{"formula": "a-SiO2 with 4.1 surface OH sites per nm²", "case": "band of the skeletal bend at N bonded to two C and Si (mixed with the skeletal bend at Si bonded to two C, N and O; one mode per cell) at the reacting site after the step O-H* + SiMe3(NEt2) → O-SiMe2(NEt2)* + CH4, 1.5 nm² cell", "xc": "rev-vdW-DF2", "remark": "not checked against measurements; one small patch, and a learned potential made the glass; the product may have lower forms", "infrared intensity per cell for polarization perpendicular to the surface [km/mol]": 9.1}